First-principles data

Crystal & Symmetry & System & Functional & Remark & Result \\
\hline
orthorhombic Ba2SrTi3O9 & Cmmm & at 10 GPa & GLLB-SC & - & me* 0.72 m_0 \\
zinc-blende Sn0.5Ge0.5 & - & - & revPBE & without LO-TO splitting & highest-frequency Γ mode without LO–TO splitting 214 cm-1 \\
cubic Co3NiSi8 & Pm-3m & uniaxially strained by +0.8% along [001] & GGA-PBE & - & crystal density 4.894 g/cm³; mean distance to the closest neighbouring atom 2.327 Å; minimum first-shell distance around Co 2.325 Å; first-shell Co bond distance (max.) 2.326 Å; mean lateral strain ε_lat -0.326 % \\
tetragonal Ta3WMo4N4 & P4mm & +1.5% (001) biaxial strain, out-of-plane dimension fixed & GGA-PBEsol & - & density of states within about 0.4 eV of the Fermi energy 0.332 states/eV per atom; mean biaxial stress (tension positive) 11.29 GPa \\